DFT results

Formula; Symmetry; Case; Theory; Remark; ⁶⁹Ga isotropic hyperfine coupling [MHz]; Anisotropic part (A∥ − a_iso)/2 of the ⁶⁹Ga hyperfine interaction [MHz]
wurtzite GaN; P63mc; complex of manganese replacing gallium and magnesium replacing gallium (MnGa–MgGa), charge +1, spin 1, about Cs symmetry, nucleus: Ga with 4 N at 1.92 to 2.03 Å, 3.2 Å from the atom with the most spin, mean of 2 alike; DD-PBE0 on HSE06 geometries; the isotropic part lacks core polarization; 24.8; 1.99